Q: What does DFT-r2SCAN give for intermetallic MnFeZn$_4$ (#123) (uniaxially strained by +1.6% along [100])?
A: The mean density of states in a window of roughly ±0.2 eV centred on E$_F$ is 0.434 states/eV per atom, the spin polarisation of the electronic states near the Fermi level is -45.17 %, the max. atomic spin moment m$_s$ is 3.899 μ_B, the strain energy per atom is 1.353 meV per atom and the uniaxial stress (tension positive) is 1.955 GPa.

Q: What does HISS give for intermetallic Ir$_2$CuAl$_4$ (#166)?
A: The mean density of states in a window of roughly ±0.2 eV centred on E$_F$ is 0.150 states/eV per atom.